{"compound": "Lu2NSeF", "space_group": "C2/m", "method": "DFT (r2SCAN)", "mean nearest-neighbour (NN) distance of lutetium for a coordination number of 3 [Å]": 2.244}